DFT results

H interstitial in amorphous In-Ga-Zn-O (In:Ga:Zn = 1:3:2) was studied in DFT-r2SCAN (remark: a learned potential made the glass; not checked against measurements; the RPA puts such levels lower in energy; some of its traps are shallow in r2SCAN, and may ionise in a larger cell), where its standard deviation over sites of the transition level (+1/-1) equals 0.16 eV and its standard deviation over sites of the transition level (+1/-1, after any downhill hop at each charge) equals 0.16 eV.
the O-site F dopant in amorphous InGaZnO (In/Ga/Zn = 1/2/1) was studied in DFT-HSE06 (remark: a learned potential made the glass; not checked against measurements; some of its traps are shallow in r2SCAN, and may ionise in a larger cell), where its standard deviation over sites of the transition level (+1/-1) equals 0.23 eV.
the O-site N dopant in amorphous InGaZnO (In/Ga/Zn = 1/4/1) was studied in HISS (remark: a learned potential made the glass; not checked against measurements, and a related check on crystals missed), where its standard deviation over sites of the transition level (+1/-1) equals 0.31 eV and its standard deviation over sites of the transition level above valence band (+1/-1) equals 0.21 eV.
Within HSE06 (relaxed in HSE06), Cl on O's site in amorphous InGaZnO4 (cooled at 3 K/ps) (remark: a learned potential made the glass; not checked against measurements; some of its traps are shallow in r2SCAN, and may ionise in a larger cell) is found to have a standard deviation over sites of the transition level (+1/-1) of 0.11 eV.
F on O's site in amorphous In-Ga-Zn oxide (In:Ga:Zn = 5:1:3) was studied in HSE06 (relaxed in HSE06) (remark: a learned potential made the glass; not checked against measurements; some sites trap no further electrons; some of its traps are shallow in r2SCAN, and may ionise in a larger cell), where its standard deviation over sites of the transition level (+1/-1) equals 0.31 eV.
oxygen vacancy (V_O) in amorphous gallium zinc oxide with Ga:Zn = 1:1 was studied in DD-PBE0 (remark: a learned potential made the glass; not checked against measurements), where its standard deviation over sites of the transition level (+2/0) equals 0.44 eV, its standard deviation over sites of the transition level (+2/0, after any downhill hop at each charge) equals 0.36 eV and its standard deviation over sites of the transition level (+2/0, with both charges kept at one site) equals 0.36 eV.
Within HISS, oxygen vacancy (V_O) in amorphous indium gallium oxide with In:Ga = 3:1 (remark: a learned potential made the glass; not checked against measurements; leaves out sites that trap nothing; some of its traps are shallow in r2SCAN, and may ionise in a larger cell) is found to have a standard deviation over sites of the transition level (+2/0) of 0.36 eV, a standard deviation over sites of the transition level (+2/0, after any downhill hop at each charge) of 0.39 eV and a standard deviation over sites of the transition level (+2/0, with both charges kept at one site) of 0.31 eV.
Within HSE06 (relaxed in HSE06), the O-site F dopant in amorphous InGaZnO (In/Ga/Zn = 1/1/2) (remark: a learned potential made the glass; not checked against measurements; some of its traps are shallow in r2SCAN, and may ionise in a larger cell) is found to have a standard deviation over sites of the transition level (+1/-1) of 0.31 eV.